Calculated properties

formula & symmetry & method & result \\
\hline
Ga$_4$AlN$_2$AsP$_2$ & Pm, no. 6 & r2SCAN & density 4.601 g/cm³; mean distance to the nearest neighbour 2.115 Å; lattice constant a 6.300 Å; lattice constant b 3.627 Å; lattice constant c 15.02 Å; β of the conventional cell 98.08 ° \\
Zn$_6$Se$_4$TeS & C222, no. 21 & PBEsol & density 5.289 g/cm³; mean distance to the nearest neighbour 2.413 Å; lattice constant a 5.669 Å; lattice constant b 16.98 Å; lattice constant c 5.663 Å; mean distance from Te to its 4 nearest neighbours 2.583 Å \\
Cu4Zn2Sn2Se3STe4 & Cm & r2SCAN & density 5.732 g/cm³; mean distance to the nearest neighbour 2.456 Å; lattice constant a 11.74 Å; lattice constant b 8.376 Å; lattice constant c 8.259 Å; β of the conventional cell 90.04 ° \\
BaGa$_2$O$_4$ & Fd$\bar{3}$m, no. 227 & r2SCAN & density 5.998 g/cm³; mean distance to the nearest neighbour 2.114 Å; lattice constant a 9.105 Å; mean distance from Ga to its 6 nearest neighbours 2.071 Å \\
Ta$_3$Ir$_5$ & Pbam, no. 55 & r2SCAN & density 20.20 g/cm³; mean distance to the nearest neighbour 2.704 Å; lattice constant a 5.591 Å; lattice constant b 11.17 Å; lattice constant c 3.959 Å; mean distance from Ta to its 12 nearest neighbours 2.810 Å \\
Sc$_3$Cu$_2$AgSe$_6$ & P$\bar{3}$1m, no. 162 & r2SCAN & density 5.784 g/cm³; mean distance to the nearest neighbour 2.711 Å; lattice constant a 6.669 Å; lattice constant c 6.287 Å; mean distance from Cu to its 6 nearest neighbours 2.699 Å; mean distance from Ag to its 6 nearest neighbours 2.765 Å \\
Co$_5$PdHfGe$_4$ & Amm2, no. 38 & r2SCAN & density 9.972 g/cm³; mean distance to the nearest neighbour 2.355 Å; lattice constant a 3.614 Å; lattice constant b 6.827 Å; lattice constant c 11.74 Å; mean distance from Co to its 11 nearest neighbours 2.600 Å \\
Sc$_3$Mn$_2$IrSn$_3$ & Amm2, no. 38 & r2SCAN & density 7.243 g/cm³; mean distance to the nearest neighbour 2.796 Å; lattice constant a 4.339 Å; lattice constant b 12.44 Å; lattice constant c 6.740 Å; mean distance from Sn to its 9 nearest neighbours 2.882 Å \\
Y2CuAgSe4 & Pm & HSE06 & density 5.546 g/cm³; mean distance to the nearest neighbour 2.586 Å; mean distance from Cu to its 4 nearest neighbours 2.502 Å; mean distance from Ag to its 4 nearest neighbours 2.658 Å \\
Cu3AgAl4O8 & R-3m & HSE06 & density 5.425 g/cm³; mean distance to the nearest neighbour 1.890 Å; lattice constant a 5.725 Å; lattice constant c 17.29 Å; mean distance from Cu to its 2 nearest neighbours 1.888 Å; mean distance from Ag to its 2 nearest neighbours 2.022 Å \\
ordered Ta$_2$Se$_{0.5}$S$_{0.5}$ & Imma, no. 74 & r2SCAN+D3(BJ) & density 12.83 g/cm³; mean distance to the nearest neighbour 2.628 Å; lattice constant a 4.709 Å; lattice constant b 4.717 Å; lattice constant c 19.45 Å; mean distance from Se to its 5 nearest neighbours 2.704 Å \\
Ta$_6$Nb$_6$Pd$_3$Pt & R3, no. 146 & r2SCAN & density 12.95 g/cm³; mean distance to the nearest neighbour 2.652 Å; lattice constant a 7.312 Å; lattice constant c 17.92 Å; mean distance from Pt to its 12 nearest neighbours 2.885 Å; mean distance from Pd to its 12 nearest neighbours 2.893 Å \\
Cu$_4$ZrSnS$_6$ & Cm, no. 8 & r2SCAN & density 4.557 g/cm³; mean distance to the nearest neighbour 2.317 Å; lattice constant a 6.671 Å; lattice constant b 11.34 Å; lattice constant c 6.638 Å; β of the conventional cell 107.7 ° \\
In$_3$Se$_4$ & Fd$\bar{3}$m, no. 227 & r2SCAN & density 5.651 g/cm³; mean distance to the nearest neighbour 2.711 Å; lattice constant a 11.58 Å; mean distance from Se to its 4 nearest neighbours 2.770 Å \\
Li$_5$ZnCu & C2, no. 5 & r2SCAN & density 2.550 g/cm³; mean distance from Zn to its 12 nearest neighbours 2.777 Å \\
Zn2SnGeN4 & Pc & r2SCAN & density 6.319 g/cm³; mean distance to the nearest neighbour 1.932 Å; lattice constant a 5.340 Å; lattice constant b 5.658 Å; lattice constant c 8.467 Å; β of the conventional cell 129.0 ° \\
Au2InAlTe4 & I-42m & r2SCAN & density 6.854 g/cm³; mean distance to the nearest neighbour 2.700 Å; lattice constant a 6.312 Å; lattice constant c 12.72 Å; mean distance from Au to its 4 nearest neighbours 2.731 Å \\
GdY$_3$Cu$_2$O$_8$ & Amm2, no. 38 & PBEsol & density 6.616 g/cm³; mean distance to the nearest neighbour 2.095 Å; lattice constant a 5.416 Å; lattice constant b 5.416 Å; lattice constant c 11.62 Å; mean distance from Gd to its 4 nearest neighbours 2.251 Å \\
GaB$_3$P$_4$ & Amm2, no. 38 & r2SCAN & density 3.251 g/cm³; mean distance to the nearest neighbour 2.006 Å; lattice constant a 3.333 Å; lattice constant b 8.189 Å; lattice constant c 8.459 Å; mean distance from Ga to its 4 nearest neighbours 2.243 Å \\
Si$_6$CSn$_2$Ge$_3$ & C2, no. 5 & r2SCAN & density 4.260 g/cm³; mean distance to the nearest neighbour 2.227 Å; lattice constant a 12.14 Å; lattice constant b 5.497 Å; lattice constant c 7.793 Å; β of the conventional cell 107.7 ° \\
SrPb$_2$O$_2$Br$_2$ & P$\bar{1}$, no. 2 & r2SCAN+rVV10 & density 6.477 g/cm³; mean distance to the nearest neighbour 2.506 Å; mean distance from Br to its 2 nearest neighbours 3.021 Å \\
MgCu$_3$S$_2$Te$_2$ & C2, no. 5 & PBEsol & density 5.224 g/cm³; mean distance to the nearest neighbour 2.326 Å; lattice constant a 10.82 Å; lattice constant b 6.261 Å; lattice constant c 5.309 Å; β of the conventional cell 109.2 ° \\
Al$_5$AsTe$_3$Se & Imm2, no. 44 & PBEsol & density 5.066 g/cm³; mean distance to the nearest neighbour 2.713 Å; lattice constant a 3.936 Å; lattice constant b 5.582 Å; lattice constant c 20.04 Å; mean distance from Se to its 6 nearest neighbours 2.786 Å \\
InGaAlN$_2$P & C2, no. 5 & r2SCAN & density 4.930 g/cm³; mean distance to the nearest neighbour 2.068 Å; lattice constant a 5.006 Å; lattice constant b 14.62 Å; lattice constant c 4.980 Å; β of the conventional cell 91.15 ° \\